Calculations on akimotoite (MgSiO3) (R-3) with PBEsol+D3(BJ) yield a calculated E_gap of 6.04 eV. In the lab, MgSiO3 (enstatite, Pbca) shows a band gap of 8.8 eV (300 K, normal-incidence specular reflectance).